At the GGA-PBEsol level, Ge_Pt in PtSi (Pnma) (remark: not checked against measurements; the crystal distorts easily, so it may depend on the cell) shows a ΔEf relative to the most stable Ge site (Pt-rich limit set by E_f = 0 for a native defect) of 2.93 eV, a ΔEf relative to the most stable Ge site (Si-rich limit set by E_f = 0 for a native defect) of 1.01 eV and a ΔEf relative to the most stable Ge site (midpoint chemical potentials) of 1.97 eV.
At the GGA-PBEsol level, Ge on Rh's site in RhSi (Pnma) (remark: not checked against measurements) shows a ΔEf relative to the most stable Ge site (Rh-rich limit set by E_f = 0 for a native defect) of 5.82 eV, a ΔEf relative to the most stable Ge site (Si-rich limit set by E_f = 0 for a native defect) of 0.00 eV and a ΔEf relative to the most stable Ge site (midpoint chemical potentials) of 2.80 eV.
At the r²SCAN level, Ge_Si in TiSi2 (Fddd) (a < b < c axis setting) (remark: not checked against measurements) shows a ΔEf relative to the most stable Ge site (Ti-rich limit set by E_f = 0 for a native defect) of 0.00 eV, a ΔEf relative to the most stable Ge site (Si-rich limit set by E_f = 0 for a native defect) of 0.02 eV and a ΔEf relative to the most stable Ge site (midpoint chemical potentials) of 0.00 eV.
At the RPBE level, Ge_V in VSi2 (P6_222) (remark: not checked against measurements) shows a ΔEf relative to the most stable Ge site (V-rich limit set by E_f = 0 for a native defect) of 5.10 eV, a ΔEf relative to the most stable Ge site (Si-rich limit set by E_f = 0 for a native defect) of 0.24 eV and a ΔEf relative to the most stable Ge site (midpoint chemical potentials) of 2.67 eV.
According to RPBE, Ge_Al in Al3Sc (Pm-3m) (remark: not checked against measurements) has a ΔEf relative to the most stable Ge site (Al-rich limit set by E_f = 0 for a native defect) of 0.00 eV, a ΔEf relative to the most stable Ge site (Sc-rich limit set by E_f = 0 for a native defect) of 0.00 eV and a ΔEf relative to the most stable Ge site (midpoint chemical potentials) of 0.00 eV.